DFT results

Experimentally, ThOTe (P4/nmm) has a = 4.12, c = 7.56 Å (PbFCl type, X-ray diffraction).
Q: What does BLYP give for tetragonal thorium oxide telluride (P4/nmm) (remark: it relaxed far from the starting structure)?
A: The lattice parameter along the a axis is 4.087 Å and the c-axis lattice parameter is 15.095 Å.

Experiment gives Ca5(PO4)3F (P63/m) a = 9.38, c = 6.89 Å (H5_7 type).
Task: estimate the HSEsol result for hexagonal pentacalcium fluoride triphosphate (P6<sub>3</sub>/m).
Answer: lattice parameter along the a axis 9.302 Å and c-axis lattice parameter 6.814 Å